crystal, symmetry, theory, transverse elastic wave velocity in the polycrystal [km/s], Debye temperature from elastic constants [K]
GaAl6Sb7, R3m, DFT-PBEsol, 2.578, 277.6